We ran CCSD(T)//ωB97X-D3(BJ) on the gas-phase dissociative electron attachment e⁻ + AlH(OMe)2 → Al(OMe)2 + H⁻ (remark: not checked against measurements) and found that its 0 K thermochemical threshold energy is 2.96 eV. When the gas-phase dissociative ionization e⁻ + GeMe3(NC4H8) → GeMe3⁺ + NC4H8 + 2 e⁻ (ligand: pyrrolidino) is calculated with r2SCAN-D4//ωB97X-D3(BJ) (remark: not checked against measurements), the 0 K thermochemical threshold energy is 9.27 eV.